DFT results

| Formula | System | Method | Remark | Transition level above valence band of amorphous In2O3 (+6/+5) [eV] | Transition level above valence band of amorphous In2O3 (+5/+3) [eV] |
|---|---|---|---|---|---|
| O vacancy whose neighbors include 2 N in place of 2 O, near the interface of a-HfO2 on a-In2O3 | 0.0 Å into the amorphous HfO2 from interface 1 | HISS | one site in one model; involves a charge at which two N have bonded as N2 or its anion; the defect moves or rebonds away from this site; includes a wider rearrangement of the stack; an unsure charge correction; its depth differs with its charge; the same calculation in HSE06 missed its lab check | 2.02 | 2.67 |